Simulation summary

[ωB97X-D3(BJ)] gaseous SiF3(NEt2)⁻, doublet, anion of: (diethylamino)trifluorosilane (remark: the ion is at best metastable): θ_max(F–Si–N) = 109 °